First-principles data

| Crystal | Space group | Method | Remark | Energy relative to the composition-weighted average of NaBC and LiBC in their P-6m2 forms [meV atom⁻¹] |
|---|---|---|---|---|
| hexagonal Na3LiB4C4 | P-6m2 | r2SCAN | doubtful: the cell and its end members may not have kept one structure | 24.32 |
| orthorhombic NaLiB2C2 | Pmm2 | RPA@r2SCAN | - | 30.27 |